Calculated properties

compound & space group & method & shear modulus [GPa] & Young's modulus [GPa] \\
\hline
Ba2Ta6Nb9O32 & R-3 & r²SCAN & 74 & 190 \\
V2Au3N & P-3m1 & GGA-PBEsol & 62 & 169 \\
ScTaBe7 & R-3m & r²SCAN & 116 & 268 \\
Li5Zn2Ni3In5O15 & Cm & r²SCAN & 57 & 149 \\
MgRhGe & P4/nmm & r²SCAN & 46 & 121 \\
KMn7O12 & Im-3 & r²SCAN & 92 & 241 \\
ferric vanadate & C2/m & r2SCAN+U & 48 & 128 \\
LaPr4Ga & P-3m1 & r²SCAN & 17 & 43 \\
Cu2PdO4 & I41/a & r2SCAN+U & 23 & 57 \\
silicon arsenide & R3m & r2SCAN+rVV10 & 27 & 66 \\
MgSi5C5 & P3m1 & r²SCAN & 171 & 397 \\
Cu2HfSe3 & C2/m & r2SCAN+rVV10 & 28 & 73 \\
aluminum tantalate & C2/m & r²SCAN & 88 & 229 \\
KLi2Al3AsP3 & Imm2 & r2SCAN+rVV10 & 30 & 75 \\
Ag6SnBi & Pmm2 & r²SCAN & 22 & 60 \\
ScHS & P42mc & r²SCAN & 87 & 207 \\
Li6RhH8 & Fm-3m & GGA-PBEsol & 32 & 74 \\
InGeTe & R-3m & r2SCAN+rVV10 & 19 & 46 \\
ZnGa3Al2As6 & P31m & r²SCAN & 32 & 82 \\
Li3Ti4PdPt3In3Sn & Cm & r2SCAN+rVV10 & 64 & 167 \\
Ag2ZnO2 & P21/c & r²SCAN & 22 & 59 \\
Fe2Al2SiB6 & Cmmm & GGA-PBEsol & 117 & 299 \\
MgRh2Sn4 & R-3m & GGA-PBEsol & 32 & 84 \\
TiCuGe & Pnma & r2SCAN+rVV10 & 67 & 174 \\
Sr3PbSeS3 & P4/nmm & r2SCAN+rVV10 & 33 & 82 \\
CdSc2O4 & Pnma & r²SCAN & 63 & 167 \\
inverse spinel nickel gallate & Imma & r2SCAN+U+rVV10 & 93 & 245 \\
CaBeSi & P63/mmc & r²SCAN & 57 & 133 \\
YMo2SbO9 & C2/c & r²SCAN & 29 & 74 \\
Li2Ir & P6/mmm & GGA-PBEsol & 41 & 106 \\
Ra2AuAs & Fm-3m & r2SCAN+rVV10 & 23 & 58 \\
InPS4 & I-4 & LDA & 14 & 37 \\